- triclinic Ni1 Rh1 Ta5 V1 (P1): r²SCAN+rVV10 density of states within about 0.4 eV of the Fermi level 0.812 states/eV per atom